DFT results

Within optB86b-vdW on r²SCAN geometries, copper replacing molybdenum in tetragonal Mo2N [I41/amd, #141] (remark: not checked against measurements; the host's order may not be its lowest; the perfect host can distort, which makes this less sure; may not be converged with the cell's size) is found to have a solution energy of Cu relative to bulk Cu and bulk Mo of 0.68 eV.
An interstitial chlorine atom in cubic Al3Sc [Pm-3m, #221] (lowest-energy site, Cl referenced to gas-phase Cl2) was studied in RPBE on rescaled r²SCAN geometries (remark: not checked against measurements), where its energy of solution ΔE_sol (ZPE not included) equals 3.40 eV and its ΔE_sol (with r2SCAN ZPE correction) equals 3.42 eV.
An interstitial carbon atom in tetragonal CuAl2 [I4/mcm, #140] (C in its ground-state site, adjacent to 4 Al, carbon reference state: diamond) was studied in r²SCAN+rVV10 on rescaled r²SCAN geometries (remark: not checked against measurements), where its energy of solution ΔE_sol (ZPE not included) equals 1.15 eV.
an added Ta atom in a-Ta36Si14N50 (atom relaxed after insertion at the largest voids, unweighted mean over sites) was studied in RPBE on r²SCAN geometries (remark: not checked against measurements; a learned potential made the glass; the glass settled further at some sites), where its solution energy with bulk tantalum as the reference state equals -0.19 eV.
Within r²SCAN on r²SCAN+rVV10 geometries, one H2 molecule in amorphous organosilicate dielectric (SiCOH) averaging 0.67 methyl groups per silicon atom (simulated as Si27C18O45H54) (energetically preferred site in one glass model, centered 3.07 Å from the nearest atom of the unperturbed network, closest approach H–O at 2.88 Å) (remark: not checked against measurements; the glass is a bond-switching model) is found to have a solution energy (relative to the free gas, negative if bound) of -0.03 eV.
One triplet O2 molecule in low-density non-crystalline SiO2 (most favorable site in one cell, center to nearest glass atom 3.13 Å before insertion, shortest contact after insertion 3.13 Å for O–O) was studied in r²SCAN on r²SCAN+rVV10 geometries (remark: not checked against measurements; the glass is a bond-switching model; the search can miss sites where the gas takes an electron or reacts), where its solution energy (relative to the free gas, negative if bound) equals -0.09 eV.
Within PBEsol on rescaled r²SCAN geometries, an interstitial fluorine atom in cubic Ni3Al [Pm-3m, #221] (most favorable position, F surrounded by 1 Al and 3 Ni atoms, supplied by HF decomposition with H2 evolution) (remark: not checked against measurements; run without spin, though r2SCAN would give the crystal moments) is found to have an energy of solution ΔE_sol (ZPE not included) of 3.84 eV and a ΔE_sol (with r2SCAN ZPE correction) of 3.81 eV.
One triplet O2 molecule in hydrogenated amorphous silicon carbonitride (SiCN:H) with 21% H (modelled as Si46N32C26H28) (at one cell's lowest site, centred 2.13 Å from the nearest atom of the undisturbed glass, closest contact O to H 2.39 Å) was studied in r²SCAN+rVV10 (remark: not checked against measurements; the glass is a bond-switching model; bonds of the glass change; the search can miss sites where the gas takes an electron or reacts; for the intact gas, which may also react with the glass), where its solution energy (relative to the free gas, negative if bound) equals -0.29 eV and its ΔZPE of dissolution equals 0.02 eV.
One Kr atom in glassy HfSiO4 (energetically preferred site in one glass model, centered 3.24 Å from the nearest atom of the unperturbed network, closest approach Kr–O at 3.31 Å) was studied in r²SCAN+rVV10 (remark: not checked against measurements; a learned potential made the glass), where its solution energy (relative to the free gas, negative if bound) equals -0.41 eV and its ΔZPE of dissolution equals 0.01 eV.
An interstitial hydrogen atom in orthorhombic TiSi2 [Fddd, #70] (lowest-energy site, H referenced to gas-phase H2) was studied in RPBE on rescaled r²SCAN geometries (remark: not checked against measurements), where its energy of solution ΔE_sol (ZPE not included) equals 0.66 eV and its ΔE_sol (with r2SCAN ZPE correction) equals 0.74 eV.
Within RPBE on r²SCAN geometries, an added Be atom in a-WN (atom relaxed after insertion at the largest voids, unweighted mean over sites) (remark: not checked against measurements; a learned potential made the glass; the glass settled further at some sites) is found to have a solution energy with bulk beryllium as the reference state of -0.57 eV.
H trapped at a vacancy of Nb in NbAl3 [I4/mmm] (H next to 4 Al, including the vacancy's formation, H taken from H2 gas, removed Nb referred to the pure element) was studied in r2SCAN (remark: not checked against measurements), where its energy of solution ΔE_sol (ZPE not included) equals 3.08 eV and its ZPE-corrected solution energy equals 3.08 eV.
Within PBEsol on r²SCAN geometries, ruthenium replacing aluminum in tetragonal TiAl3 [I4/mmm, #139] (most stable of the symmetry-inequivalent sites, chemical-potential limits from the pure elements or the onset of spontaneous vacancies, other compounds neglected) (remark: not checked against measurements) is found to have a defect formation energy of dissolved Ru, Ti-rich chemical potentials, bulk Ru reference of -0.10 eV and a defect formation energy of dissolved Ru, Al-rich chemical potentials, bulk Ru reference of 0.44 eV.
Within r2SCAN, an extra Ru atom in amorphous ZrO2 (charge +2, Fermi level at mid-gap, mean over cells' lowest sites) (remark: not checked against measurements; a learned potential made the glass) is found to have a solution energy with bulk ruthenium as the reference state of 1.57 eV and an incorporation energy relative to an isolated Ru atom of -4.70 eV.
one Bi interstitial in carbon-doped oxide (SiCOH) with one in four bridges being CH2 (in the 0 charge state, mean over the most stable site of each cell) was studied in DD-PBE0 on r²SCAN geometries (remark: not checked against measurements; the glass is a bond-switching model), where its incorporation energy relative to an isolated Bi atom equals 0.13 eV.
Within optB86b-vdW on r²SCAN geometries, molybdenum replacing silicon in orthorhombic NiSi [Pnma, #62] (chemical potentials bounded by the elemental phases or spontaneous vacancy formation, competing compounds not considered) (remark: not checked against measurements) is found to have a defect formation energy of dissolved Mo, Ni-rich chemical potentials, bulk Mo reference of 1.82 eV and a defect formation energy of dissolved Mo, Si-rich chemical potentials, bulk Mo reference of 2.80 eV.